DFT results

* amorphous Si3N4 with 4.3 NH2 and 4.3 NH per nm², WCl5 adsorbed on a full inhibitor layer of acetylacetone (enol) (bound by Hacac + NH2* → C5H7O2* + NH3; 3.4 per nm²), 1.16 nm² cell: rev-vdW-DF2//r²SCAN+rVV10 (remark: not checked against measurements; one patch of a glass that a learned potential made; the slab has a lower form) molecular adsorption energy (negative if bound) -1.56 eV
* gas-phase EI fragmentation pathway HfF2(NH2) + e⁻ → HfF(NH2) + F⁺ + 2e⁻: ωB97M-V//ωB97X-D3(BJ) (remark: not checked against measurements; the spin-orbit correction may lower a closed shell slightly too much) thermochemical onset at 0 K 24.07 eV
* gaseous Mo(PhEt)2⁺, doublet, cation of: bis(ethylbenzene)molybdenum: ωB97X-D3(BJ) charge on the Mo atom from Hirshfeld population analysis (HPA) 0.43 e, Hirshfeld charge on each ethylbenzene ligand 0.29 e, Hirshfeld atomic spin population of molybdenum 0.85, Hirshfeld spin population on each ethylbenzene ligand 0.08
* a-InGaZnO (In:Ga:Zn = 1:1:2), Zn atom (bonded to 4 O; 3.92 Å from the defect) at interstitial H (charge -1; as a hydroxyl; nearest metals Zn at 2.3 Å, Zn at 2.4 Å, In at 2.5 Å, Zn at 2.8 Å and Zn at 3.1 Å): r²SCAN (remark: not checked against measurements; a learned potential made the glass; metals trap two of the electrons, and in HSE06 such forms are almost never as stable as charge +1; without the cell's charged background, about 0.2 eV higher per unit of positive charge; with the core hole its sign may differ) initial-state ΔBE(Zn 1s) vs. the Zn mean in the defect-free film -0.11 eV, initial-state Zn 1s core-level binding energy shift relative to the same atom in the defect-free structure -0.36 eV
* SiH2(NEt2)2 adsorbed on hydroxylated bixbyite Y2O3(111), with 3.1 bridging OH per nm², adsorbed without dissociation, 0.52/nm²: r²SCAN+rVV10 distortion energy of the surface on adsorption 0.63 eV, E_def(adsorbate) 1.92 eV, ΔE_int of the deformed adsorbate and slab -4.63 eV, non-local van der Waals contribution to the adsorption energy -0.77 eV
* amorphous Al2O3 surface with an OH density of 7.2 nm⁻², reaction O-[C3H9Si]* + HfCl4 → O-HfCl3* + [C3H9Si]Cl at a full inhibitor layer of (dimethylamino)trimethylsilane (bound by SiMe3(NMe2) + H* → SiC3H9* + C2H7N; 2.7 per nm²), lateral cell area: 1.11 nm²: optB88-vdW//r²SCAN+rVV10 (remark: not checked against measurements; one patch of a glass that a learned potential made; the slab has a lower form) transition-state level, with the zero of energy at the separated reactants 0.34 eV, reaction barrier from the adsorbed state 1.14 eV, ΔE_r for forming the adsorbed products from the non-interacting reactants -0.52 eV, energy of the separated products relative to the separated reactants -0.62 eV
* bare Ru(0001) surface, reaction B2H6 → H* + B2H5* (dissociative adsorption), 1.01 nm² slab cell: rev-vdW-DF2//r²SCAN+rVV10 (remark: not checked against measurements; other bonds change too) reaction energy ΔE, separated reactants → product -3.22 eV
* InGaZnO4 in the amorphous state, Zn atom (bonded to 3 O; to 4 O without the defect; 2.50 Å from the defect) at an O vacancy (charge 0; the missing O was bonded to 2 In, 1 Ga and 1 Zn; nearest metals Ga at 1.4 Å, In at 2.0 Å, Zn at 2.5 Å, In at 2.7 Å and Zn at 3.2 Å): HSE06 on r²SCAN geometries (remark: such values missed their lab check; a learned potential made the glass) zinc-67 quadrupolar coupling C_Q 46.7 MHz
* aqueous cleavage of the Si-O bond of Si(OH)2-O in the ring Si(OH)2O(Si(OH)2O) (a cluster model of strained SiO2) by HF, plus 3 explicit H2O, etchant conc. 1 M, proceeding associatively: ωB97M-V/SMD//B3LYP-D4 (remark: this method missed its lab check) ΔG(separated reactants → reactant complex) at 25 °C 12.8 kJ/mol, Gibbs free energy of the first transition state (Si-F bond formation and H transfer) relative to the separated reactants at 25 °C 25.2 kJ/mol, relative Gibbs energy of the intermediate adduct (25 °C, separated reactants taken as zero) -18.3 kJ/mol, relative Gibbs energy of the post-reaction complex (25 °C, separated reactants as zero) -93.9 kJ/mol
* alpha-quartz silica, carbon-germanium pair (C_{Si}–Ge_{Si}), charge -1, spin 1/2, about C1 symmetry, nucleus: Si with 4 O at 1.58 to 1.63 Å, 3.25 Å from the atom with the most spin: DD-PBE0 on HSE06 geometries (remark: this charge is never the stable one) Voronoi spin population of the atom 0.005 electrons
* Si0.5Ge0.5(100)-(2×1), with one H on each dimer atom versus amorphous SiO2 with 4.1 OH per nm², initial uptake of GeH4 with no inhibitor, p_precursor = 10 Pa: transition-state theory on r²SCAN+rVV10 (no better than guessing on published processes) (remark: this method missed its lab check on sticking probabilities; first steps on ideal surfaces, not a film's selectivity; one patch of a glass that a learned potential made; the reference surface relaxed to a lower form; the slab has a lower form; this approach missed its lab check on selectivity) log10 of the uptake rate on H-terminated SiGe over that on SiO2 (400 °C) -2.3, log10 of the uptake rate on H-terminated SiGe over that on SiO2 (500 °C) -1.9, log10 of the uptake rate on H-terminated SiGe over that on SiO2 (600 °C) -1.5
* monoclinic hafnium oxide, fluorine-hydrogen pair (F_{O}–H_{i}), on O bonded to 3 Hf at 2.08 Å on average, magnetization 1 μB per cell at charge -1 and 0 μB per cell at charge -2, not the lowest-energy form at charge -2: DD-r²SCAN + one-dimensional multiphonon theory with HSE06 coupling (remark: one charge is never the lowest (negative U); such values missed their lab check badly, and real capture can be far faster) direct multiphonon electron capture cross-section at room temperature, charge state -1 3.6e-17 cm²
* AlF + OH⁺ product channel in the gas-phase dissociation of AlF(OH)⁺: ωB97M-V//ωB97X-D3(BJ) (remark: not checked against measurements) D(0 K) 8.23 eV
* diamond-cubic germanium (space group Fd-3m), magnesium interstitial defect (Mg_{i}), +2 charge state, 1 × 10²⁰ defects per cm³, excluding phonon scattering by free carriers: PBEsol (partly with r²SCAN force constants) + T-matrix and Boltzmann transport (remark: the same calculation in r2SCAN missed its lab check on dopants that give free carriers; the host's gap nearly or wholly closes in this functional) lattice thermal conductivity κ_L at 200 K 62.5 W/m·K, lattice thermal conductivity κ_L at 400 K 30.8 W/m·K, lattice thermal conductivity κ_L at 600 K 20.0 W/m·K
* gas-phase BCl2(NH2) fragmenting into BCl(NH2) and atomic chlorine: CCSD(T)//ωB97X-D3(BJ) (remark: not checked against measurements) bond dissociation energy at 0 K 5.15 eV
* Hf-substituted wurtzite Al0.75Sc0.25N (cation-site fraction 6.25%) with compensating cation vacancies (cation-site fraction 2.08%), (0001) thin film under +1% biaxial strain, one quasirandom Al32Sc12Hf3N48 supercell, monodomain state: r²SCAN+rVV10 (remark: not checked against measurements) e33 2.97 C/m2, e31 -0.65 C/m2, e15 -0.15 C/m2, piezoelectric modulus e31,f of a laterally clamped film -2.53 C/m2
* amorphous In-Zn oxide (In:Zn = 5:1), In atom (bonded to 7 O; to 6 O without the defect; 3.93 Å from the defect) at an O vacancy holding two H (charge 0; as two H on metals; the missing O was bonded to 3 In; nearest metals In at 2.0 Å, In at 2.1 Å, In at 2.3 Å, In at 2.8 Å and In at 3.3 Å): r²SCAN (remark: such values missed their lab check, which had only other elements; a learned potential made the glass) ¹¹⁵In quadrupolar coupling constant C_Q 93 MHz, EFG asymmetry parameter η 0.79
* gaseous BMe(NMe2)2, name: bis(dimethylamino)(methyl)borane: binary-encounter-Bethe (BEB) theory on Hartree-Fock orbitals with an ωB97M-V threshold (remark: not checked against measurements) maximum of the total ionization cross section σ_ion(E) for electron collisions 20.2 Å², electron energy at the peak of the ionisation cross section 76 eV
* amorphous oxide of In and Zn in the atomic ratio 2:1, O atom (bonded to 2 In and 2 Zn; to 3 In and 1 Zn without the defect; 3.01 Å from the defect) at an O vacancy holding one H (charge -1; as H on metal; the missing O was bonded to 3 In and 1 Zn; nearest metals In at 1.8 Å, In at 2.0 Å, Zn at 2.1 Å, In at 3.2 Å and In at 3.4 Å): r²SCAN (remark: such values missed their lab check; a learned potential made the glass; it may ionize in a larger cell; metals trap two of the electrons, and in HSE06 such forms are almost never as stable as charge +1; includes a lasting rearrangement of the glass) ¹⁷O quadrupolar coupling constant C_Q 3.53 MHz, EFG asymmetry parameter η 0.69
* IrAl (space group Pm-3m), iridium-on-aluminum antisite defect (Ir_{Al}): PBEsol + defect scattering theory (remark: not checked against measurements; may not be converged with the cell's size; spin-orbit coupling would change it) dilute-limit defect resistivity per at.% 32.9 μΩ cm per at.%
* hexagonal gallium nitride, tantalum interstitial defect (Ta_{i}), most stable geometry for each charge state: r²SCAN (remark: the same atoms are lower as another defect; not checked against measurements) relaxation volume for q = +3, E_F at the VBM 24.0 Å^3, relaxation volume in charge state +3 with the Fermi level at the conduction band minimum 41.1 Å^3, biaxial strain coefficient of the formation energy ((001) plane, tensile strain positive) in charge state +3, Fermi energy at the valence-band maximum -554 meV/%, lowest slope of formation energy vs. tensile strain among defect orientations, uniaxial stress along [100], charge +3, Fermi level at the valence band maximum -187 meV/%, strain coefficient of the formation energy (tension positive) for uniaxial loading along [100] with free lateral relaxation, most positive over orientations, charge +3, Fermi level at E_V -187 meV/%
* amorphous oxide of Ga and Zn in the atomic ratio 1:5, Ga atom (neighbours O at 1.83, 1.84 and 1.90 Å; nearest metal Zn at 2.72 Å; 1.83 Å from the defect) with the most spin in its sphere at an O vacancy (charge +1; the missing O was bonded to 1 Ga and 3 Zn; nearest metals Ga at 1.8 Å, Zn at 2.3 Å, Zn at 2.3 Å, Zn at 2.4 Å and Zn at 3.5 Å): HSE06 on r²SCAN geometries (remark: a learned potential made the glass; this form is never the stable one in HSE06) s-channel spin population in the atom's projector augmented-wave sphere 0.091 electrons, spin-up minus spin-down p occupancy of the atom's PAW sphere 0.103 electrons, n_d↑ − n_d↓ in the atom's PAW sphere 0.010 electrons
* ZB indium phosphide, substitutional gallium on the phosphorus site (Ga_{P}), spin magnetic moments of 2 and 1 μB in charge states 0 and -1, respectively: HSE (remark: the spin is unsure; the carrier changes its orbital on the way; from an extrapolated curve; such barriers missed their lab check, and real ones can be far lower) ΔE_b for electron capture, q = 0 (classical, from potential energy curves along the configuration coordinate) 0.06 eV, classical activation energy for hole capture at charge -1, from the CC diagram 0.38 eV
* gas-phase reaction SnCl2(py) → SnCl2 + pyridine, py: pyridine: ωB97M-V//PBE0-D3(BJ) (remark: not checked against measurements) BDE at 298 K 97.5 kJ/mol, Gibbs free energy of reaction at 298 K and 1 bar 51 kJ/mol, Gibbs free energy of reaction at 500 K and 1 bar 17 kJ/mol, Gibbs free energy of reaction at 700 K and 1 bar -17 kJ/mol